{"formula": "LaYF6", "sg": "P-6", "xc": "DFT-r2SCAN", "ΔEf [eV per atom]": -4.45}
{"formula": "K4MgCdO4", "sg": "C2, #5", "xc": "DFT-r2SCAN", "ΔEf [eV per atom]": -1.58}
{"formula": "YMgH5", "sg": "P4/mmm, #123", "xc": "DFT-r2SCAN", "ΔEf [eV per atom]": -0.46}
{"formula": "RbSiHS", "sg": "P21/m", "xc": "r²SCAN+rVV10", "ΔEf [eV per atom]": -0.76}
{"formula": "BaCe2Rh6", "sg": "P-3m1, #164", "xc": "DFT-PBE", "ΔEf [eV per atom]": -0.54}
{"formula": "Tl3SbTeSe2", "sg": "P212121, #19", "xc": "HSE06+D3", "ΔEf [eV per atom]": -0.32}
{"formula": "Mn4Al5Bi", "sg": "P4/nmm, #129", "xc": "DFT-r2SCAN", "ΔEf [eV per atom]": -0.23}
{"formula": "lutetium oxysulphide", "sg": "P-3m1, #164", "xc": "DFT-r2SCAN", "ΔEf [eV per atom]": -3.46}
{"formula": "M-fergusonite samarium orthoniobate", "xc": "DFT-r2SCAN", "ΔEf [eV per atom]": -3.44}
{"formula": "BaLaSi", "sg": "P4/nmm, #129", "xc": "DFT-PBE", "ΔEf [eV per atom]": -0.38}
{"formula": "Ca2Ir2I", "sg": "P-6m2", "xc": "DFT-r2SCAN", "ΔEf [eV per atom]": -0.92}
{"formula": "β-trilithium tantalate", "xc": "DFT-r2SCAN", "ΔEf [eV per atom]": -2.71}